First-principles data

1. Cu-decorated (21-31) twin boundary of hcp-Ru, 1.07 solute atoms per nm²: RPBE (remark: the same calculation in r2SCAN missed its lab check) segregation energy from its most stable site in bulk Ru (negative if bound) (most stable site) -0.64 eV